Within HSE06 hybrid DFT, the Y_Al–Mg_Al center in alpha-alumina (charge +2, spin 3/2, about C1 symmetry) is found to have a spin population summed over all Al atoms of -0.06 electrons, a spin population summed over all Mg atoms of 0.00 electrons, a spin population summed over all O atoms of 3.04 electrons and a spin population summed over all Y atoms of 0.02 electrons.
The Ti_Al–Si_Al center in 2H-aluminum nitride (charge +1, spin 1/2, about C1 symmetry) was studied in PBEsol on HSE06 geometries, where its spin population summed over all Al atoms equals 0.08 electrons, its spin population summed over all N atoms equals 0.11 electrons, its spin population summed over all Si atoms equals 0.01 electrons and its spin population summed over all Ti atoms equals 0.79 electrons.